Simulation summary

Task: estimate the HSE06+D3 result for CdI2-type silicon disulfide (P-3m1) (+0.5% uniaxial strain along [11-20]).
Answer: calculated smallest valence-to-conduction band gap at the same k-point 2.904 eV, strain-induced change in total energy 0.284 meV atom⁻¹ and uniaxial stress (tension positive) 1.004 GPa

Q: What does GW (G0W0 from r²SCAN) give for rhombohedral F6PbZn (R-3) (+1% uniaxial strain along [1-100])?
A: The calculated smallest valence-to-conduction band gap at the same k-point is 5.129 eV.

Q: What does LDA give for rhombohedral F3Li3MoO3 (R3) (at 4.5 GPa)?
A: The calculated smallest valence-to-conduction band gap at the same k-point is 4.220 eV.

Task: estimate the r²SCAN result for SrCaO2 (P4/mmm).
Answer: calculated smallest valence-to-conduction band gap at the same k-point 3.830 eV

Q: What does HSE06 give for monoclinic ordered AlSi0.25Ge0.75P (Cm)?
A: The calculated smallest valence-to-conduction band gap at the same k-point is 1.376 eV.

Task: estimate the HSE06 result for rhombohedral ordered Mg0.5Hg0.5Se0.75Te0.25 (R3m) (+2% biaxial strain in the (11-20) plane, other dimensions held).
Answer: calculated smallest valence-to-conduction band gap at the same k-point 0.698 eV, strain-induced change in total energy 7.412 meV atom⁻¹ and half-trace of the in-plane stress tensor (compression negative) 1.933 GPa

Q: What does HSE06 give for tetragonal ordered MgS0.4Te0.6 (I-4m2)?
A: The calculated smallest valence-to-conduction band gap at the same k-point is 3.123 eV.

Q: What does HSE06 give for rhombohedral ordered Hg0.25Zn0.75S0.75Te0.25 (R3m) (-1.6% uniaxial strain along [1-100]) (remark: doubtful: the gap is so narrow that the bands may be crossed or inverted)?
A: The calculated smallest valence-to-conduction band gap at the same k-point is 0.227 eV.